DFT results

PBE gives monoclinic MgCdPb2O4 (space group Pm, #6) ([001], [010] shear strain component = +1.8%) a static permittivity of 11.5.
Experiment gives unstrained LiCl (Fm-3m) a static permittivity of 10.62. PBE+D3 predicts that wurtzite LiCl ([0001], [11-20] shear strain component = +4.5%) has a static permittivity of 4.6.
PBEsol predicts that rhombohedral ordered AlP0.25As0.75 (space group R3m, #160) (biaxial ε∥ = +3%, (0001) plane) has a static permittivity of 11.8.
PBEsol gives hexagonal Sc5AlN6 (space group P-6m2, #187) a static permittivity of 26.5.